Computed values

compound  space group  system  functional  remark  result
(11-20)-oriented intermetallic Ni3AuInBi surface  P3m1, No. 156  8.8 Å film  MS-PBEl  -  DOS within ~0.2 eV of EF 0.702 states/eV per atom
SrVZnF6 (strontium vanadium zinc fluoride)  P312, No. 149  neutral vanadium self-interstitial, 27-atom cell  SOGGA  -  total magnetic moment per cell 12 μB; highest spin magnetic moment among all atomic sites 2.650 μB
intermetallic PdNiAuIn2  P3m1, No. 156  -  BLYP  doubtful: it includes the strain energy of another functional's geometry  formation enthalpy -0.19 eV per atom
SrCaPtCuAl4  Pm, No. 6  -  PBEsol  -  cell volume per atom 20.2 Å3/atom